Formula & Case & Functional & Remark & Result \\
\hline
the gas-phase dissociative electron attachment e⁻ + SiF(NMe2)3 → SiF(NMe2)2⁻ + NMe2 & - & r²SCAN-D4//ωB97X-D3(BJ) & not checked against measurements & E$_{th}$ (thermochemical, 0 K) 2.81 eV \\
amorphous form of InGaZnO$_4$ & O atom (bonded to 1 In and 2 Ga; 2.57 Å from the defect) at an O vacancy (charge 0; the missing O was bonded to 3 In and 1 Ga; nearest metals In at 1.8 Å, In at 2.0 Å, In at 2.2 Å, Ga at 2.4 Å and Ga at 3.3 Å) & LAK on r²SCAN geometries & such values missed their lab check; a learned potential made the glass & ¹⁷O QCC (C_Q) 6.17 MHz \\
gaseous Ti(C5Me5)(C6H13N2)(Me)2 (C6H13N2 has SMILES CCN=C(C)[N-]CC) & from the crystal with space group P212121, 4 formula units per primitive cell, hypothetical packing copied from the Hf analogue & r²SCAN on an unrelaxed geometry taken from a crystal & - & energy of the S = 1 state relative to the S = 0 state 200 kJ/mol \\
reaction Mo(Cp)* → Mo(cyclo[CCHCHCHCH])* + H* on Mo(110) & - & harmonic transition-state theory on rev-vdW-DF2 & this method missed its lab check on barriers; the barrier may be too low, as DFT didn't follow the whole path & log10 k$_{fwd}$ (s⁻¹) at 200 °C 6.6; log10 k$_{fwd}$ (s⁻¹) at 300 °C 7.8; log10 k$_{fwd}$ (s⁻¹) at 400 °C 8.7; log10 k$_b$ (s⁻¹ per site, unit coverages) at 300 °C 4.3 \\